Calculated properties

Crystal, System, Functional, Remark, Result
pristine (001) facet of C54-type TiSi2, "C atom (bonded to H and 2 C; one of 2 alike) of intact adsorbed HfCp(NMe2)3, coverage 0.64 per nm²", RPBE ΔSCF on r2SCAN+rVV10 geometries, "not checked against measurements; the thin slab distorts; the surface is metastable, as it has a lower form; partly dissociated, with a bond stretched by over 18%", "core-level C 1s binding-energy shift (relative to C bonded to H, 2 C and Hf in gaseous HfCp(NMe2)3, after adding the adsorbate-free surface's work function) -1.96 eV"
CHNH2 adsorbed on Al/Co-terminated CoAl(110), -, optB88-vdW//rev-vdW-DF2, "the same calculation in rev-vdW-DF2 missed its lab check; some starts fell apart, so it may be short-lived", "formation energy relative to CH4(g), NH3(g) and H2(g) 0.96 eV"
SiF2(OH)⁻(g) → SiF(OH)(g) + F⁻(g), -, ωB97M-V//ωB97X-D3(BJ), not checked against measurements, dissociation energy at 0 K 3.14 eV
TiN(111)/orthorhombic Hf0.5Zr0.5O2/TiN(111) stack with 5.6 additional O atoms per nm², O atom (bonded to 1 Hf at 2.04 Å and 3 Ti at 2.13 to 2.14 Å; 1.2 Å outside the electrode's outer plane that the polarization points towards) in a stack, LAK ΔSCF on r2SCAN geometries, atoms' shifts narrowly missed their lab check; one small model of the interface; the oxide has a head-to-head domain wall; the oxide's binding energies are probably too high, "binding energy of the oxygen 1s core level from the Fermi energy, calibrated using one experimental line 531.41 eV"
aqueous [Cu(CH2N5)(H2O)], "linear, singlet, ligand bound by 1 ring N; ligand, in any protonation state: 5-aminotetrazolate", B3LYP-D4/C-PCM with no outer waters, -, r(O–H) for the most positive H 0.973 Å; ZPVE 203.6 kJ/mol; CN_Cu 2
amorphous In-Ga-Zn oxide (In:Ga:Zn = 2:3:1), "O atom (bonded to 2 In, 1 Ga and 1 Zn; 3.00 Å from the defect) at an O vacancy holding two H (charge 0; as two H on metals; the missing O was bonded to 1 In and 2 Ga; nearest metals Ga at 1.8 Å, In at 2.1 Å, Ga at 2.5 Å, Zn at 3.3 Å and Ga at 3.4 Å)", r²SCAN, not checked against measurements; a learned potential made the glass; with the core hole its sign may differ, "initial-state contribution to the O 1s binding energy shift from the average over O atoms in the defect-free film 0.44 eV; O 1s binding energy shift without final-state effects, relative to the same atom in the absence of the defect -0.10 eV"
O interstitial in 3:1:1 (In:Ga:Zn) amorphous In-Ga-Zn oxide, "at a site where it rests at charge 0 as a peroxide ion, with O bonded to Ga at 1.89 Å, In at 2.23 Å, and O bonded to Zn at 2.03 Å, In at 2.24 Å, Fermi level at the conduction band minimum, against ½O2", DD-PBE0, "a learned potential made the glass; not checked against measurements, and a related check on crystals missed; a single hole may be bound too weakly; one site in one model", E_f (q = -1) 0.38 eV
aqueous cleavage of the Si-N bond of SiCl(OH)2-NHSiH3 (a cluster model of nitride with leftover Cl) by water, "3 further explicit waters, in pure water, associative path", ωB97M-V/SMD//B3LYP-D4, this method missed its lab check, "relative electronic energy of intermediate 3 (adduct, separated reactants as zero) -70.6 kJ/mol; electronic energy of the fourth transition state (Si–N bond breaking) with respect to the isolated reactants -41.7 kJ/mol; electronic energy of the product complex relative to the isolated reactants -65.5 kJ/mol"